{"formula": "FeGaB", "sg": "Cmcm", "xc": "r²SCAN", "largest atom-resolved magnetic moment [μB]": 1.82, "saturation magnetization [T]": 0.66, "unsigned degree of spin polarisation at E_F [%]": 9, "energy of the lowest non-ferromagnetic order relative to the ferromagnetic state [meV per magnetic atom]": 48}
{"formula": "Er16Ru3Rh3Pt42", "sg": "R3m", "xc": "r²SCAN", "remark": "4f moments left out; the magnetic order is undecided", "largest atom-resolved magnetic moment [μB]": 0.65, "saturation magnetization [T]": 0.03, "unsigned degree of spin polarisation at E_F [%]": 2, "energy of the lowest non-ferromagnetic order relative to the ferromagnetic state [meV per magnetic atom]": 1}
{"formula": "Mn-Co-Ga-Al compound Mn2Co2GaAl3", "sg": "C2/m", "xc": "r²SCAN", "largest atom-resolved magnetic moment [μB]": 3.16, "saturation magnetization [T]": 0.00, "unsigned degree of spin polarisation at E_F [%]": 0.00, "energy of the lowest non-ferromagnetic order relative to the ferromagnetic state [meV per magnetic atom]": -23}
{"formula": "Pb2Re2O7 (lead rhenium oxide)", "sg": "Fd-3m", "xc": "r²SCAN", "largest atom-resolved magnetic moment [μB]": 1.07, "saturation magnetization [T]": 0.32, "unsigned degree of spin polarisation at E_F [%]": 100, "energy of the lowest non-ferromagnetic order relative to the ferromagnetic state [meV per magnetic atom]": 29}
{"formula": "Ni-Pt-Bi compound Ni7Pt24Bi", "sg": "Pm-3m", "xc": "r²SCAN", "remark": "the magnetic order is undecided", "largest atom-resolved magnetic moment [μB]": 1.22, "saturation magnetization [T]": 0.13, "unsigned degree of spin polarisation at E_F [%]": 3, "energy of the lowest non-ferromagnetic order relative to the ferromagnetic state [meV per magnetic atom]": -13}
{"formula": "Ti-Ni-Rh compound TiNiRh2", "sg": "P6_3/mmc", "xc": "r²SCAN", "remark": "the magnetic order is undecided", "largest atom-resolved magnetic moment [μB]": 0.45, "saturation magnetization [T]": 0.00, "unsigned degree of spin polarisation at E_F [%]": 0.00, "energy of the lowest non-ferromagnetic order relative to the ferromagnetic state [meV per magnetic atom]": -1}
{"formula": "BaLa3Ga4", "sg": "Pmmm", "xc": "r2SCAN+rVV10", "largest atom-resolved magnetic moment [μB]": 0.08, "saturation magnetization [T]": 0.03, "unsigned degree of spin polarisation at E_F [%]": 25}
{"formula": "Ni2MoO6 (nickel molybdenum oxide)", "sg": "P4_2/mnm", "xc": "r2SCAN+U", "largest atom-resolved magnetic moment [μB]": 1.10, "saturation magnetization [T]": 0.00, "energy of the lowest non-ferromagnetic order relative to the ferromagnetic state [meV per magnetic atom]": -9}
{"formula": "Ni13Pd2", "sg": "P-1", "xc": "r²SCAN", "largest atom-resolved magnetic moment [μB]": 0.84, "saturation magnetization [T]": 0.69, "unsigned degree of spin polarisation at E_F [%]": 76, "energy of the lowest non-ferromagnetic order relative to the ferromagnetic state [meV per magnetic atom]": 121}
{"formula": "NiCr2O7 (nickel chromium oxide)", "sg": "Cmcm", "xc": "r2SCAN+U+rVV10", "remark": "the magnetic order is undecided", "largest atom-resolved magnetic moment [μB]": 1.66, "saturation magnetization [T]": 0.00, "energy of the lowest non-ferromagnetic order relative to the ferromagnetic state [meV per magnetic atom]": 0.0}
{"formula": "Ni-Pt-Ag compound NiPt2Ag2", "sg": "R-3m", "xc": "r2SCAN+rVV10", "remark": "the magnetic order is undecided", "largest atom-resolved magnetic moment [μB]": 1.11, "saturation magnetization [T]": 0.00, "unsigned degree of spin polarisation at E_F [%]": 0.00, "energy of the lowest non-ferromagnetic order relative to the ferromagnetic state [meV per magnetic atom]": -3}
{"formula": "SrNi4O8 (strontium nickel oxide)", "sg": "R-3m", "xc": "r2SCAN+U+rVV10", "largest atom-resolved magnetic moment [μB]": 1.68, "saturation magnetization [T]": 0.00, "energy of the lowest non-ferromagnetic order relative to the ferromagnetic state [meV per magnetic atom]": -3}
{"formula": "Fe5Pt2", "sg": "I4/mmm", "xc": "r²SCAN", "remark": "the magnetic order is undecided", "largest atom-resolved magnetic moment [μB]": 3.13, "saturation magnetization [T]": 0.00, "unsigned degree of spin polarisation at E_F [%]": 0.00, "energy of the lowest non-ferromagnetic order relative to the ferromagnetic state [meV per magnetic atom]": -3}
{"formula": "SrY3Si4 (strontium yttrium silicide)", "sg": "Imm2", "xc": "r2SCAN+rVV10", "remark": "the magnetic order is undecided", "largest atom-resolved magnetic moment [μB]": 0.06, "saturation magnetization [T]": 0.04, "unsigned degree of spin polarisation at E_F [%]": 5}
{"formula": "D019 GaFe3", "xc": "r²SCAN", "largest atom-resolved magnetic moment [μB]": 2.61, "saturation magnetization [T]": 1.76, "unsigned degree of spin polarisation at E_F [%]": 22, "energy of the lowest non-ferromagnetic order relative to the ferromagnetic state [meV per magnetic atom]": 61, "lab value": "GaFe3 (Fm-3m): ordered moment = 1.5 μB (for Fe, 298 K, site A)"}
{"formula": "LiCoV4O8 (lithium cobalt vanadium oxide)", "sg": "R3m", "xc": "r²SCAN", "largest atom-resolved magnetic moment [μB]": 2.37, "saturation magnetization [T]": 0.00, "unsigned degree of spin polarisation at E_F [%]": 91, "energy of the lowest non-ferromagnetic order relative to the ferromagnetic state [meV per magnetic atom]": -60}